First-principles data

The Al_Zn-Ag_Zn complex in wurtzite zinc oxide [P6₃mc] (charge +1, C1 symmetry, local vibrational mode: the 2nd highest of 8, mainly a stretch of O-Al) was studied in r²SCAN (remark: its lab check passed, but had no case like this), where its harmonic wavenumber shift Δν for ¹⁸O-for-¹⁶O substitution at one oxygen atom 1.79 Å from the defect's aluminum equals -12.3 cm⁻¹.

Within r²SCAN, the Sc_Ga-Li_Ga complex in hexagonal gallium nitride (charge -2, Cs symmetry, local vibrational mode: the 6th highest of 9, mainly a stretch of N-Li, in a phonon gap) (remark: its lab check passed, but had no case like this) is found to have a change in harmonic vibrational wavenumber on substituting ⁶Li for ⁷Li in the defect of 23.0 cm⁻¹ and a change in harmonic vibrational frequency upon ¹⁵N labeling of one ¹⁴N located 2.05 Å from the Li of the defect of -6.4 cm⁻¹.

B on Si's site next to B on Si's site in 3C-SiC [F-43m] (3C polytype, charge -1, Cs symmetry, local vibrational mode: the 2nd highest of 4, mostly of atoms other than the defect's B and B, in a phonon gap) was studied in r²SCAN (remark: its lab check passed, but had no case like this), where its harmonic frequency shift Δω of the defect with a ¹⁰B–¹⁰B pair relative to ¹¹B–¹¹B equals 1.9 cm⁻¹ and its Δν_harm (¹²C→¹³C, one C at 1.67 Å from defect B) equals -17.4 cm⁻¹.

Within r²SCAN, the Hᵢ-O_As complex in zinc-blende gallium arsenide [F-43m] (charge +2, Cs symmetry, local vibrational mode: the highest of 5, mainly a stretch of O-H) is found to have a change in harmonic wavenumber upon deuteration at the defect's H site of -980.4 cm⁻¹, a harmonic isotopic frequency ratio ω_H/ω_D (D substituted for the H atom of the defect) of 1.374 and a ν_harm(¹⁸O) − ν_harm(¹⁶O) for isotopic substitution of the defect O of -11.7 cm⁻¹.